Task: estimate the r²SCAN result for a substitutional Mn impurity at the vanadium site (Mn<sub>V</sub>) in paramontroseite vanadium dioxide (25% Mn).
Answer: DOS within ~0.4 eV of E<sub>F</sub> 0.306 states/eV per atom, spin polarization P close to the Fermi level 98.12 %, total spin magnetic moment of the cell 6 μB and max. atomic spin moment m<sub>s</sub> 2.777 μB

Task: estimate the r²SCAN+rVV10 result for a substitutional Cu impurity at the Pd site (Cu<sub>Pd</sub>) (8-fold site) in Ti<sub>3</sub>Pd<sub>4</sub> [R-3] (1 in 16).
Answer: DOS within ~0.4 eV of E<sub>F</sub> 0.943 states/eV per atom

Q: What does r²SCAN+rVV10 give for a substitutional Mn impurity at the Pt site (Mn<sub>Pt</sub>) in PtAuCuIn [I-4m2] (1 in 8)?
A: The DOS within ~0.4 eV of E<sub>F</sub> is 0.323 states/eV per atom, the spin polarization P close to the Fermi level is -6.22 %, the total spin magnetic moment of the cell is 3.736 μB and the max. atomic spin moment m<sub>s</sub> is 4.053 μB.

Task: estimate the AM05 result for β-Ti3Au [Pm-3n].
Answer: DOS within ~0.4 eV of E<sub>F</sub> 1.138 states/eV per atom